Computed values

Formula  Symmetry  Case  Functional  Remark  Result
Rb₄MnBr₆  #167  neutral O at an interstitial site, 44-atom simulation cell  r²SCAN  -  largest displacement of a host atom 0.971 Å
Ba₂IrO₄  #123  neutral O vacancy, 28-atom host supercell, chemical potentials taken from the elemental phases  r²SCAN  not the ground state; doubtful  formation enthalpy 3.85 eV